First-principles data

According to PBEsol, the band of the bend of NH bonded to two Si (mixed with the antisymmetric Si-N stretch of NH bonded to two Si; the higher in wavenumber of 2 such; 9 modes per cell) on β-Si3N4(0001) surface terminated with 6.0 OH and 6.0 NH per nm² (1.5 nm² surface cell) (remark: such values missed their lab check in r2SCAN+rVV10) has an intensity-weighted mean harmonic frequency of 1166 1/cm.
At the r2SCAN+rVV10 level, a gain peak (mostly the N-H stretch of hydrogen-bonded NH bonded to three Al) in the infrared difference spectrum (after less before, reacting groups only, field normal to the surface, 20 cm-1 line width) of the step N-H* + Hf(NEtMe)4 → N-Hf(NEtMe)3* + HNEtMe on AlN(10-10), with one NH2 on each top Al and one H on each top N (0.9 nm² cell) (remark: noisy force constants; the product may have lower forms) shows a harm. freq. of 3197 1/cm.
At the PBEsol level, the band of the Si-H stretch of SiH bonded to three Si (one mode per cell) at the reacting site before the step O-H* + HfCl4 → O-HfCl3* + HCl on (OH + H)/Si(100)-(2×1) with one pair on every dimer and all pairs oriented alike along the row (1.2 nm² surface cell) shows a harm. freq. of 2090 1/cm.
According to r²SCAN, a defect pair of B substituting for Si and K in an interstitial position in alpha-quartz silicon(IV) oxide (P3221) (charge 0, C1 symmetry, local vibrational mode: the highest of 2, in a phonon gap) (remark: its lab check passed, but had no case like this; the structure may be metastable in r2SCAN) has a harm. freq. of 969 1/cm and an ω_harm (defect B: ¹¹B → ¹⁰B) of 980 1/cm.
At the ωB97X-D3(BJ) level, gaseous AsF3 (name: arsenic trifluoride) shows a harmonic wavenumber of normal mode 1 of 6 in order of increasing frequency of 263 1/cm, a harmonic wavenumber of normal mode 2 of 6 in order of increasing frequency of 264 1/cm, a harmonic wavenumber of normal mode 3 of 6 in order of increasing frequency of 340 1/cm, a harmonic wavenumber of normal mode 4 of 6 in order of increasing frequency of 708 1/cm, a harmonic wavenumber of normal mode 5 of 6 in order of increasing frequency of 710 1/cm and a harmonic wavenumber of normal mode 6 of 6 in order of increasing frequency of 752 1/cm.
According to HSE06 at r2SCAN's lattice, a defect pair of Mg substituting for Si and N substituting for C in 4H-carborundum (4H polytype, charge -1, Cs symmetry, local vibrational mode: the highest of 2, in a phonon gap) (remark: its lab check passed, but had no case like this) has a harm. freq. of 725 1/cm.
According to r2SCAN+rVV10, the band of the bend of GeH bonded to two Ge (the lower in wavenumber of 2 such; one mode per cell) at the reacting site after the step GeH3* → GeH* + H2(g) (at two bonded surface atoms (Ge-GeH3 and Ge-H)) on otherwise H-covered Ge(110) (1.4 nm² cell) (remark: the product may have lower forms) has a harm. freq. of 430 1/cm and a ν̃_harm with H replaced by ²H of 307 1/cm.
According to PBEsol at r2SCAN's lattice, a defect pair of Hf substituting for Al and H in an interstitial position in sapphire (aluminum(III) oxide) (charge 0, C3 symmetry, local vibrational mode: the 2nd highest of 2, 2-fold degenerate) has a harm. freq. of 1166 1/cm.
At the PBEsol level, the band of the Si-N stretch of N bonded to two C, Hf and Si (mixed with the skeletal bend at N bonded to two C, Hf and Si; symmetric Si-C stretch of CH3 bonded to Si; one mode per cell) at the reacting site after the step O-H* + SiMe2(NMe2)2 → O-SiMe2(NMe2)* + HNMe2 on hydroxylated monoclinic HfO2(-111), with 2.3 terminal OH and 2.3 bridging OH per nm² (1.3 nm² cell) (remark: such values missed their lab check in r2SCAN+rVV10; the product may have lower forms) shows a harm. freq. of 588 1/cm.
According to rev-vdW-DF2, the band of the antisymmetric Ga-N stretch of NH bonded to three Ga (mixed with the skeletal bend at NH bonded to three Ga; skeletal bend at Ga bonded to F and three N; 11 modes per cell) on GaN(10-10), with one F on each top Ga and one H on each top N (1.0 nm² surface cell) (remark: less sure, as it couples to atoms that were held) has an intensity-weighted mean harmonic frequency of 580 1/cm.
At the PBEsol level, the band of the in-plane vibration of H bonded to three Ru (the lower in wavenumber of 2 such; one mode per cell) at the reacting site before the step NMe2* + H* → HNMe2 (earlier: HNMe2 dissociates at a bond to H) on Ru(0001) (clean) (1.0 nm² surface cell) (remark: such values missed their lab check in r2SCAN+rVV10) shows a harm. freq. of 815 1/cm.
At the RPBE at r2SCAN's lattice level, a defect pair of N substituting for O and H in an interstitial position in zircon-type hafnium(IV) silicate (charge 0, C1 symmetry, local vibrational mode: the 3rd highest of 3, a bend or wag of H across its bond to N, in a phonon gap) (remark: its lab check passed, but had no case like this) shows a harm. freq. of 776 1/cm.